DFT results

## Zn₄MnOS₄ [Cm, no. 8]
r²SCAN results
hole effective mass at 2 degrees from the crystallographic a direction: 1.6 m_e
hole effective mass along the b axis: 2.2 m_e
hole effective mass at 2 degrees from the direction perpendicular to the ab plane: 5.7 m_e

## C₁₅H₁₂F₂O₂ [P1̄, no. 2]
r2SCAN+rVV10 results
effective hole mass along a direction 2 degrees from the crystallographic b axis: 5.5 m_e

## FeTiMoO₆ [P4₂nm, no. 102]
r2SCAN+U results
c-axis hole effective mass: 6.0 m_e

## ilmenite-type LiAsO₃ [R3̄, no. 148]
r²SCAN results
m* of holes parallel to the (001) plane: 6.7 m_e
c-axis hole effective mass: 3.2 m_e

## CsTlTiBr₆ [P312, no. 149]
r2SCAN+rVV10 results
m* of holes parallel to the (001) plane: 3.2 m_e
c-axis hole effective mass: 10 m_e

## ZrGeCl₆ [C2/m, no. 12]
r2SCAN+rVV10 results
mh* along [101]: 0.31 m_e
mh* along [101̄]: 0.54 m_e
hole effective mass along the b axis: 6.3 m_e

## H₅As₃O₁₀ [P1̄, no. 2]
r2SCAN+rVV10 results
hole effective mass at 10 degrees from the crystallographic a direction: 4.6 m_e
hole mass 7° off [011̄]: 14 m_e
hole mass 19° off [111]: 28 m_e

## KTlAl₂Br₈ [R3̄, no. 148]
r2SCAN+rVV10 results
m* of holes parallel to the (001) plane: 12 m_e
c-axis hole effective mass: 4.7 m_e

## Li2LaIO6 [R-3]
r²SCAN results
m* of holes parallel to the (001) plane: 5.0 m_e
c-axis hole effective mass: 2.0 m_e

## Np2O2IBr [P4mm]
r2SCAN+rVV10 results
m* of holes parallel to the (001) plane: 3.7 m_e

## C32H24N2O2 [P-1]
r2SCAN+rVV10 results
mh* along [011]: 1.3 m_e
hole effective mass at 2° from the normal to the bc plane: 3.0 m_e

## ScP₂O₇ [P2₁, no. 4]
r²SCAN results
hole effective mass at 4 degrees from the crystallographic a direction: 2.6 m_e
hole effective mass along the b axis: 6.5 m_e
hole effective mass at 4 degrees from the direction perpendicular to the ab plane: 32 m_e

## BaSrTcO₄ [I4mm, no. 107]
r²SCAN results
m* of holes parallel to the (001) plane: 1.2 m_e

## β-BaZr(PO₄)₂
r²SCAN results
m* of holes parallel to the (001) plane: 8.1 m_e
c-axis hole effective mass: 6.8 m_e

## RhSi₂O(PO₄)₃ [P321, no. 150]
r²SCAN results
c-axis hole effective mass: 2.0 m_e

## RbHSO₄ [Pc, no. 7]
r²SCAN results
hole effective mass along the b axis: 11 m_e

## TlAgIrF₆ [C2, no. 5]
r²SCAN results
hole mass 20° off [101̄]: 4.9 m_e
hole effective mass along the b axis: 7.5 m_e
hole effective mass at 20 degrees from the direction perpendicular to the ab plane: 9.5 m_e

## ScIn(PO₄)₂ [I4̄m2, no. 119]
r²SCAN results
m* of holes parallel to the (001) plane: 2.0 m_e
c-axis hole effective mass: 8.2 m_e

## gamma-NiB₄O₇
r2SCAN+U results
m* of holes parallel to the (001) plane: 21 m_e

## BaB₂S₄ [R3̄c, no. 167]
r2SCAN+rVV10 results
m* of holes parallel to the (001) plane: 1.1 m_e

## γ-S [P2/c]
r2SCAN+rVV10 results
hole eff. mass (9° from c): 0.81 m_e
hole effective mass at 9° from the normal to the bc plane: 5.6 m_e

## TlCd2InCl8 [C2/m]
r2SCAN+rVV10 results
hole effective mass at 5 degrees from the crystallographic a direction: 0.44 m_e
hole effective mass at 5 degrees from the direction perpendicular to the ab plane: 5.5 m_e
hole effective mass along the b axis: 33 m_e

## BaCa₂VF₈ [P2/m, no. 10]
r2SCAN+U results
mh* along a: 2.9 m_e

## Nd3VO4Se3 [Pm]
r²SCAN results
mh* along a: 2.5 m_e
hole effective mass along the b axis: 7.8 m_e